Simulation summary

1. Ba2Sn3O8 (space group #12): DFT (LDA) orientationally averaged effective hole mass (harmonic average) 2.166 m_0
2. Sc3CoIn2 (space group #123): HISS DOS within ~0.4 eV of EF 0.267 states/eV per atom, spin polarization P close to the Fermi level 14.01 %, largest local spin magnetic moment μ_spin 1.813 Bohr magnetons
3. MgAl2GeO6 (space group C2/c), (110) surface, 12.5 Å film: DFT-PBEsol calculated minimum direct band gap 1.986 eV
4. TaNb10 (space group #12): DFT-HSE06 (remark: doubtful: it includes the strain energy of another functional's geometry) heat of formation 0.00 eV per atom